evGW0@PBEsol gives SrLa2S2F4 [#139] a computed lowest direct bandgap of 3.791 eV.
DFT-PBEsol predicts that Fe5Co [#65] has a lowest optical phonon frequency at Γ (imaginary shown as negative) of 181.0 cm^-1.
DFT (LDA) gives Mg2SeI2 [#164] an average volume per atom of 27 Å^3/atom.
rev-vdW-DF2 gives CaAuP [#194] a ΔE_f of -0.9 eV per atom.